First-principles data

formula & case & functional & remark & ω_harm [1/cm] \\
\hline
amorphous SiO2 slab bearing 4.1 OH per square nanometer of surface & band of the antisymmetric C-H stretch of CH3 bonded to N (the higher in wavenumber of 2 such; one mode per cell) at the reacting site after the step O-H* + (O)2Hf(NEtMe)2* → (O)3Hf(NEtMe)* + HNEtMe (earlier: Hf(NEtMe)4 binds at O-H and loses NEtMe as HNEtMe, then the grafted group loses NEtMe as HNEtMe to another O-H), in-plane cell area of 1.5 nm² & PBEsol & such values missed their lab check in r2SCAN+rVV10; one small patch, and a learned potential made the glass; the product may have lower forms & 3026 \\